{"formula": "hydroxylated m-HfO₂(1̄11) with 2.3 terminal and 2.3 bridging OH groups per nm²", "case": "band of the bend of OH bonded to Mo (mixed with the Hf-O stretch of O bonded to Hf and Mo; one mode per cell) at the reacting site after the step O-MoO2Cl* + H2O → O-MoO2(OH)* + HCl (earlier: MoO2Cl2 binds at O-H and loses Cl as HCl), cell area 1.3 nm²", "xc": "rev-vdW-DF2", "remark": "not checked against measurements; the product may have lower forms", "surface-normal component of the infrared intensity per cell [km/mol]": 130}